compound  system  theory  remark  lg(r_net / s⁻¹) per site, competing pathways excluded, T = 150 °C  lg(r_net / s⁻¹) per site, competing pathways excluded, T = 250 °C  lg(r_net / s⁻¹) per site, competing pathways excluded, T = 350 °C
bare Ru(0001)  reaction RuO4 → RuO3* + O* at a full inhibitor layer of trimethoxy(propyl)silane (bound by Si(nPr)(OMe)3 → SiC6H15O3* + ½ H2; 1.9 per nm²), less one molecule per cell,, 1.57 nm² cell, gas at 10 Pa  transition-state theory on rev-vdW-DF2//r2SCAN+rVV10  not checked against measurements; an unconfirmed saddle; its electronic state is in doubt; with estimated vibrations  4.3  4.3  4.2